Computed values

Task: estimate the AM05 result for GaAlIn2PAs3 (space group Pmm2).
Answer: ΔH_mix relative to GaAl3PAs3 (Pmm2) and GaIn3PAs3 (Pmm2) 9.090 meV per atom